the aqueous conversion of [PbCl3(H2O)]⁻ (seesaw, singlet) to [PbCl3]⁻ (trigonal pyramidal, singlet) (balanced by liquid water) was studied in ωB97M-V/SMD//B3LYP-D4 with 12 explicit outer waters and a learned potential's vibrations (remark: not checked against measurements; unsure by about 10 kJ/mol), where its standard Gibbs energy change at 25 °C equals 0.0 kJ/mol. the Zn_Ta defect 2.2 Å below the Ta(110) surface was studied in r2SCAN+rVV10 on rescaled rev-vdW-DF2 geometries (remark: the same calculation in rev-vdW-DF2 missed its lab check on pure metals), where its substitution energy (Zn taken from solid Zn, Ta returned to solid Ta) equals 0.66 eV and its segregation energy (from the like site 4.6 Å deep, negative if this site is favored) equals 0.31 eV. Pd_4 on single-layer WSe2 (most stable isomer not lying flat on the surface) was studied in r2SCAN+rVV10, where its shortest Pd-Pd distance within the cluster equals 2.55 Å, its shortest distance to a surface Se atom equals 2.40 Å, its net Bader charge on the cluster equals -0.02 e, its net Hirshfeld spin moment on the cluster equals 1.7 μB and its adhesion energy against the free cluster frozen in this shape (positive if bound) equals 2.85 eV. Within r2SCAN, layered hexagonal (held flat) GaN with In on 33.3% of the cation sites (clamped to the wurtzite phase's (0001) plane at -2% biaxial strain, one quasi-random Ga32In16N48 cell) (remark: not checked against measurements) is found to have a lattice constant a of 3.238 Å and a lattice constant c of 5.872 Å. gaseous GaCl(AsH3) (name: (arsine)chlorogallium) was studied in ωB97M-V without VV10//ωB97X-D3(BJ), where its dipole moment equals 2.68 D. clean monoclinic HfO2(-111) substrate after WF6 adsorption (0.76 intact molecules per nm²) was studied in r2SCAN+rVV10 (remark: not checked against measurements; at best metastable, as a reacted form is lower in r2SCAN+rVV10), where its adsorption energy (negative if bound) equals -2.70 eV. Within r2SCAN+SOC + Boltzmann transport with a constant mean free path, orthorhombic platinum monogermanide (r²SCAN meta-GGA geometry, axes labelled c, a, b from longest to shortest) (remark: the same calculation in r2SCAN missed its lab check; the mean Hall coefficient's sign depends on the scattering that is assumed) is found to have an ordinary weak-field Hall coefficient at 295 K (negative if electron-like) (field along a) of 0.559 ×10⁻¹⁰ m³/C, an ordinary weak-field Hall coefficient at 295 K (negative if electron-like) (field along b) of -3.47 ×10⁻¹⁰ m³/C, an ordinary weak-field Hall coefficient at 295 K (negative if electron-like) (field along c) of 0.704 ×10⁻¹⁰ m³/C and an ordinary weak-field Hall coefficient at 295 K (negative if electron-like) (averaged over directions) of -0.734 ×10⁻¹⁰ m³/C. The band of the rock of CH3 bonded to N (the 2nd highest in wavenumber of 3 such; 2 modes per cell) at the reacting site before the step O-Hf(C5H5)(NMe2)2* → O-HfH(C5H5)(NMe2)* + MeN=CH2 (earlier: HfCp(NMe2)3 binds at O-H and loses NMe2 as HNMe2) on hydroxylated α-cristobalite SiO2(101) (single silanols, 4.9 OH/nm²) (1.6 nm² surface cell) was studied in rev-vdW-DF2 (remark: not checked against measurements), where its infrared intensity (per cell, field normal to the surface) equals 12 km/mol. Within harmonic transition-state theory on optB88-vdW//rev-vdW-DF2, MoO(NH3)* dissociation to MoO* + NH3* on β-Mo2N(001) (Mo/N termination) (remark: the same calculation in rev-vdW-DF2 missed its lab check on barriers) is found to have a log10 of the forward rate constant in s⁻¹ (200 °C) of 1.6, a log10 of the forward rate constant in s⁻¹ (300 °C) of 3.7 and a log10 of the forward rate constant in s⁻¹ (400 °C) of 5.1. An O atom (bonded to 1 In, 1 Ga and 2 Zn at 1.84 to 2.19 Å) in a-InGaZnO (In:Ga:Zn = 1:1:2) (quenched structure 4, no defects) was studied in LAK on r2SCAN geometries (remark: such values missed their lab check; a learned potential made the glass; the sign means little, as η is near 1), where its quadrupole coupling C_Q of ¹⁷O equals 3.90 MHz. Within r2SCAN+rVV10, the reaction Mo(MeCp)(CO)2(NO) → Mo(MeCp)(CO)(NO)* + CO* (Mo(MeCp)(CO)2(NO) = dicarbonyl(methylcyclopentadienyl)(nitrosyl)molybdenum) at a full inhibitor layer of acetic acid (bound by AcOH → C2H3O2* + ½ H2; 7.4 per nm²), less one molecule per cell, on bare W(110) slab (surface cell area 1.48 nm²) (remark: other bonds change too; the inhibitors move aside, over an unknown barrier) is found to have a reacting Mo-C distance at the transition state of 4.07 Å and a reacting C-W distance at the transition state of 2.27 Å. an isolated pair of neutral Br and Pt atoms (lowest electronic state found, classical scattering by the repulsive part of the potential, by centre-of-mass energy) was studied in scalar-relativistic LDA (remark: not checked against measurements), where its momentum-transfer cross section (at 100 eV) equals 4.78 Å², its momentum-transfer cross section (at 300 eV) equals 3.19 Å², its momentum-transfer cross section (at 1000 eV) equals 1.84 Å² and its momentum-transfer cross section (at 3000 eV) equals 1.01 Å². Within PBEsol, the antipolar Pbca phase of ZrO2 with Sc substituted on 6.25% of the cation sites and 1.56% of the O sites vacant for charge compensation (lattice-matched to the polar phase's (111) plane under -3% biaxial strain, own minimum-energy orientation, cation disorder from a single Zr30Sc2O63 SQS) (remark: not checked against measurements) is found to have a shortest edge of the pseudocubic cell of 4.980 Å, a middle edge of the pseudocubic cell of 5.029 Å and a longest edge of the pseudocubic cell of 5.179 Å. the first intermediate in the aqueous cleavage of the B-N bond of B(OH)2-NHB(NH2)2 (a cluster model of boron nitride) by H3PO4 (3 further explicit waters, etchant at 1 mol/L, associative path; at this point: adduct) was studied in ωB97M-V/SMD//B3LYP-D4, where its B-N Wiberg bond order (bond to the leaving group) equals 0.78, its intrinsic atomic orbital charge on the central B equals 0.84 e and its intrinsic atomic orbital charge on the leaving N equals -0.85 e. Within a collision-limit estimate on ωB97M-V//PBE0-D3(BJ), the gas-phase reaction Ti(NMe2)3(NiPr2) → Ti(NMe2)3 + NiPr2 (remark: not checked against measurements) is found to have a log10 of an upper bound on the high-pressure rate constant in s⁻¹ (200 °C) of -14.1, a log10 of an upper bound on the high-pressure rate constant in s⁻¹ (300 °C) of -8.0 and a log10 of an upper bound on the high-pressure rate constant in s⁻¹ (400 °C) of -3.8. Within optB88-vdW//rev-vdW-DF2, the reaction Ta(NH3)Br* → Ta(NH3)* + Br* on N-terminated ε-TaN(10-11) (remark: this method puts whole depositions too far uphill) is found to have a reaction energy (each species adsorbed separately) of 0.06 eV. Within RPBE//rev-vdW-DF2, Zn(C2H5)2 adsorbed on Mo(110) (remark: the same calculation in rev-vdW-DF2 missed its lab check on binding energies; some starts fell apart, so it may be short-lived) is found to have a harmonic free energy of adsorption at 10 Pa (200 °C) of 0.79 eV, a harmonic free energy of adsorption at 10 Pa (300 °C) of 1.04 eV and a harmonic free energy of adsorption at 10 Pa (400 °C) of 1.29 eV. Within LDA on r2SCAN+rVV10 geometries, an orthorhombic (Pca2_1) Hf0.5Zr0.5O2(001) ferroelectric capacitor with Mo(110) electrodes at zero bias (bcc Mo strained to fit an ordered-alloy film of 8 cation layers, sharp interfaces, single domain, P defined relative to cubic fluorite, additional O incorporated at the top-electrode interface (1/6 per outermost cation)) (remark: not checked against measurements; such voltages were far off in lab checks, mostly with the wrong sign) is found to have a built-in voltage (top electron barrier minus bottom, at zero displacement field) of -0.08 V. Within r2SCAN, an O atom (bonded to 2 In and 1 Zn at 1.97 to 2.21 Å) in a-In-Zn-O (cation ratio In:Zn = 2:1) (quenched structure 1, no defects) (remark: such values missed their lab check; a learned potential made the glass) is found to have a quadrupole coupling C_Q of ¹⁷O of -1.99 MHz and a field-gradient asymmetry η of 0.74. Within rev-vdW-DF2, RhF3 (rhodium trifluoride) (space group R-3c) (remark: on a k-mesh that can miss the band edges) is found to have a computed band gap of 0.89 eV. Within r2SCAN, an O atom (neighbours Zn at 2.00 Å (which has 4 O), In at 2.13 Å (5 O), In at 2.14 Å (6 O); H at 2.27 Å; 2.27 Å from the defect) at interstitial H (charge 0; as H on metal; nearest metals Zn at 1.9 Å, In at 2.1 Å, In at 2.4 Å, Zn at 2.8 Å and In at 3.3 Å) in a-InGaZnO (In:Ga:Zn = 3:1:2) (remark: a learned potential made the glass; the structure isn't a minimum in HSE06; this form is never the stable one in HSE06) is found to have an isotropic ¹⁷O hyperfine coupling of -38.0 MHz, a principal ¹⁷O hyperfine value (smallest in size) of -9.0 MHz, a principal ¹⁷O hyperfine value (middle in size) of -10.0 MHz and a principal ¹⁷O hyperfine value (largest in size) of -94.0 MHz. A Zn atom (bonded to 4 O; 3.75 Å from the defect) at interstitial H (charge -1; as H on metal; nearest metals In at 1.9 Å, In at 1.9 Å, Zn at 2.9 Å, Ga at 3.1 Å and Zn at 3.7 Å) in a-InGaZnO4 obtained at a quenching rate of 270 K ps⁻¹ was studied in HSE06 on r2SCAN geometries (remark: such values missed their lab check; a learned potential made the glass; usually not the lowest form at this charge), where its quadrupole coupling C_Q of ⁶⁷Zn equals 25.8 MHz. A freestanding 0.71-nm-thick (111)-oriented thin film of Al3Sc (scandium trialuminide) (space group Pm-3m) (3 atomic planes, ordered array of 3.5 Cl adatoms per nm² on the upper surface, at 300 K, current flow in the [10-1] direction, resolved by projecting onto atom-centered spheres) was studied in r2SCAN, where its share of the ballistic conductance (on the adsorbed Cl) equals 1.8 %, its share of the ballistic conductance (layer 1 from the top, Al/Sc) equals 29.7 %, its share of the ballistic conductance (layer 2 from the top, Al/Sc) equals 37.0 % and its share of the ballistic conductance (layer 3 from the top, Al/Sc) equals 31.5 %. An O atom (bonded to 3 In at 2.04 to 2.08 Å) in In2O3 in the amorphous phase (quenched structure 3, no defects) was studied in HSE06 on r2SCAN geometries (remark: such values missed their lab check; a learned potential made the glass), where its quadrupole coupling C_Q of ¹⁷O equals 5.93 MHz.